DFT results

| compound | case | method | remark | result |
|---|---|---|---|---|
| freestanding (100)-oriented monoclinic Hf0.5Zr0.5O2 (P21/c) thin film with a thickness of 6 cation layers | interleaved Hf and Zr planes, each face modified by 2 replacement(s) of one O with 2 F per 27 Å² cell | r²SCAN on r²SCAN+rVV10 geometries | not checked against measurements | surface energy (mean of both faces, relative to the crystal and free HF and H2O at 0 K) -1.0 J/m²; energy relative to the bulk monoclinic (P21/c) phase and free HF and H2O at 0 K -285.6 meV per cation; energy change from the bare film (per O replaced by 2 F, taking up HF and giving off H2O, negative if favorable) -2.429 eV; magnitude of the difference between its faces' vacuum levels 0.00 eV |
| free-standing (010) slab of nonpolar orthorhombic (Pbcn) HfO2 with 2 cation layers | indexed with a = 4.9 Å, b = 5.7 Å, c = 5.2 Å, no adsorbates | LDA on r²SCAN+rVV10 geometries | not checked against measurements | surface energy (mean of both faces) 1.6 J/m²; energy relative to the bulk monoclinic (P21/c) phase 1430.7 meV per cation; energy of the crystal that it was cut from relative to the bulk monoclinic (P21/c) phase 184.9 meV per cation; magnitude of the difference between its faces' vacuum levels 0.00 eV |
| freestanding (-111)-oriented monoclinic ZrO2 (P21/c) thin film with a thickness of 5 cation layers | with 1 × (3 O → 2 N) substitution on each surface per 44 Å² cell | r²SCAN on r²SCAN+rVV10 geometries | not checked against measurements | surface energy (mean of both faces, relative to the crystal and free NH3 and H2O at 0 K) 3.1 J/m²; energy relative to the bulk monoclinic (P21/c) phase and free NH3 and H2O at 0 K 850.8 meV per cation; energy change from the bare film (per 3 O replaced by 2 N, taking up NH3 and giving off H2O, negative if favorable) 5.350 eV; magnitude of the difference between its faces' vacuum levels 0.01 eV |